DFT results

MACE-MPA-0 (machine-learned potential) gives Nb3W5 (Im-3m) a volume of 16.8 Å3/atom. DFT-PBE predicts that a neutral Ga vacancy (V_{Ga}) in rhombohedral Ga3PO7 (R3m) (periodic cell with 33 atoms) has an average outward displacement of the defect's nearest neighbors of 0.057 Å and a maximum host-atom displacement of 0.246 Å. SevenNet-0 (machine-learned potential) predicts that AgPd3Zn4 (R-3m) has a compression modulus of 115 GPa. r²SCAN+D3(BJ) gives orthorhombic lanthanum gallium oxide (LaGaO3) (Imma) an E_f of -3.02 eV atom⁻¹. DFT-PBE predicts that the (100) facet of orthorhombic copper disulphide (CuS2) (Pnnm) (7.1 Å thin film) has an average DOS within approximately ±0.2 eV of the Fermi level of 0.631 states/eV per atom. DFT (LDA) predicts that a 2D sheet of orthorhombic plumbous bromide (PbBr2) (Pnma) (2 ML) has an E_vac − E_VBM of 7.09 eV. DFT (LDA) gives C incorporated on the N sublattice (C_{N}) in rhombohedral Ti3N2 (R-3c) (dopant: C, 25%) an average DOS within approximately ±0.4 eV of the Fermi level of 0.602 states/eV per atom. MS2 predicts that Au2CoSn (P4mm) (remark: doubtful: the cell isn't fully relaxed) has an average DOS within approximately ±0.4 eV of the Fermi level of 0.410 states/eV per atom, a DOS spin polarization near EF of -24.16 % and a highest spin magnetic moment among all atomic sites of 1.800 μ_B. PET-OMAD-S (machine-learned potential) gives rhombohedral Mg6As2PBr3 (R32) a volume of 25.2 Å3/atom. DFT-r2SCAN gives a 2D sheet of monoclinic ZrSnS2Se2 (Pm) (1 monolayer) an average DOS within approximately ±0.2 eV of the Fermi level of 0.147 states/eV per atom. DFT-PBE predicts that a neutral Ni vacancy in RuNi2AgAl4 (R-3m) (32-atom cell, from the pure elements) has an energy of formation of 1.29 eV. DFT (LDA) gives the (11-20) surface of YAlN2 (R-3m) (6.4 Å film) an E_vac − E_CBM of 2.22 eV. DFT-PBEsol predicts that the (11-20) facet of rhombohedral copper gallium ditelluride (CuGaTe2) (R-3m) (4.0 Å thin film) has a surface energy σ of 0.37 J m-2. SevenNet-l3i5 (machine-learned potential) gives monoclinic ordered SnS1.25Te0.75 (Cm) an E_f of -0.24 eV atom⁻¹. PET-OMat-S (machine-learned potential) gives Ni3Sn-type Mg0.75Cd0.25 an E_f of -0.08 eV atom⁻¹. As measured, it has a formation enthalpy of -22.6 kJ/mol for CdMg3, or -0.0586 eV/atom (298 K). DFT (LDA) gives a (010)-oriented orthorhombic ordered Cd0.5Zn0.5Se surface (Pmc21) (14.4 Å thin film) a surface energy σ of 0.43 J m-2.